Within DFT (LDA), BaZnCdO3 (Imm2) is found to have a calculated band gap of 0.8 eV.
Within PBE0, MgAl2SnAs4 (I-42m) is found to have a calculated band gap of 2.5 eV.
Within DFT (LDA), gallium orthoniobate (C2/m) is found to have a calculated band gap of 3.5 eV.
Within r²SCAN+SOC, La₃LuN₂Se₂F₂ (Cm) is found to have a calculated band gap of 2.0 eV.
rhombohedral BaBiO3 (R-3) (+2.25% biaxial strain in the (11-20) plane, other dimensions held) was studied in HSE03 (remark: doubtful: the cells may differ in a second way, such as a distortion that only some of them made, so their differences needn't come from the stated change), where its calculated band gap equals 0.5 eV.
zinc blende aluminium arsenide (+1.5% biaxial strain parallel to (001)) was studied in SG4, where its calculated band gap equals 1.1 eV. As measured, unstrained AlAs (F-43m) has a band gap of 2.2 eV (298 K).
Cs₂WO₂S₂ (C2/c) (-0.75% biaxial strain parallel to (001)) was studied in DD-RSH-CAM+SOC, where its calculated band gap equals 5.0 eV.
Within rVV10, ZrSn₃S₇Se (P3m1) is found to have a calculated band gap of 0.6 eV.
Within hybrid DFT (HSE06), MgCd₂Hg₂S₅ (R3m) is found to have a calculated band gap of 1.4 eV.
Zn₄Pt₂GaSi (P6̄m2) was studied in hybrid DFT (HSE06), where its calculated band gap equals 0.0 eV.
NH₄At (Imm2) (-1% biaxial strain parallel to (001)) was studied in hybrid DFT (HSE06), where its calculated band gap equals 3.9 eV.
Within evGW@r²SCAN, RbK₂I₃ (P3̄m1) is found to have a calculated band gap of 7.0 eV.